Task: estimate the DFT-PBEsol result for Sn5CdO6 [Cm].
Answer: mean distance d_avg of the 5 nearest atoms from the Sn site 2.450 Å

Task: estimate the DFT-PBE result for Sn2LaTaO6 [C2/m].
Answer: mean distance d_avg of the 5 nearest atoms from the Sn site 2.489 Å

Q: What does DFT-PBEsol give for Mg5SnO6 [Cm]?
A: The mean distance d_avg of the 5 nearest atoms from the Sn site is 2.415 Å.

Q: What does DFT-PBE give for HfSnO4 [P21/m]?
A: The mean distance d_avg of the 5 nearest atoms from the Sn site is 2.116 Å.